Computed values

YP₆ in Pm3̄m, #221 | PBE (remark: doubtful) | density of states within about 0.2 eV of the Fermi level 0.700 states/eV per atom
B20 PtAl in P2₁3, #198, under an applied pressure of 7.5 GPa | PET-OMAD-S (machine-learned potential) | shear modulus (Hill average) 82.57 GPa | Young's modulus (Hill average) 220.3 GPa | elastic constant C11 342.0 GPa | elastic constant C12 160.5 GPa | elastic constant C44 77.51 GPa | Poisson's ratio (Hill average) 0.334
ZrB₂ in P6/mmm, #191, with the lattice vectors of TiB₂ | r2SCAN | density of states within about 0.2 eV of the Fermi level 0.091 states/eV per atom | Drude plasma energy (mean over directions) 4.974 eV | Drude plasma energy (in the basal plane) 5.128 eV | resistivity times mean free path, ρλ (mean over directions) 20.76 10⁻¹⁶ Ω m² | resistivity times mean free path, ρλ (in the basal plane) 19.22 10⁻¹⁶ Ω m² | resistivity times mean free path, ρλ (along c) 24.72 10⁻¹⁶ Ω m²
delta-TiN, uniaxial strain ∥ [111]: +2.4% | PBEsol | lattice constant a 4.221 Å | density 5.468 g/cm³ | mean distance to the nearest neighbour 2.110 Å | shortest distance from N to its first shell of neighbours 2.110 Å | longest distance from N to its first shell of neighbours 2.110 Å | mean transverse strain -0.614 %; vs experimental value: unstrained TiN (B1, Fm-3m): density = 5.39 g/cm³ (298 K, composition about TiN0.97); unstrained TiN (rock-salt, Fm-3m): a = 4.242 Å (relaxed)
TiCuIrAl in F-43m | PBEsol | formation energy -0.66 eV per atom
hcp Ca in P63/mmc, started as hcp | r2SCAN | resistivity from phonons at 300 K (in the basal plane) 9.188 μΩ cm | resistivity from phonons at 300 K (along c) 7.287 μΩ cm | electron-phonon coupling constant λ 0.140 | electrons' mean free path at 300 K 25.45 nm; vs experimental value: Ca (fcc, Fm-3m): resistivity = 3.43 μΩ cm
LiO₃Br in R3m, #160 | PBE+D3 | hole mass (harmonic mean over directions) 1.347 m_e
B3 MgTe | PBEsol | density 3.781 g/cm³ | mean distance to the nearest neighbour 2.788 Å | lattice constant a 6.438 Å | mean distance from the Mg site to its 4 nearest neighbours 2.788 Å; vs experimental value: a = 6.42 Å (zincblende); MgTe (phase not stated): density = 3.86 g/cm³
Ba₂AlTaO₆ in Fm3̄m, #225 | PBEsol (remark: doubtful) | hole mass (harmonic mean over directions) 1.179 m_e
KNa₂CuO₂ in I4mm, #107, under an applied pressure of 12 GPa | HSE06 | calculated band gap 3.50 eV
CaF₂ in Fm3̄m, #225, under an applied pressure of 5 GPa | GLLB-SC | electron effective mass 0.62 electron masses
Ga in Cmce, at 5 GPa | r2SCAN (remark: doubtful) | mean Fermi velocity 8.772 10⁵ m/s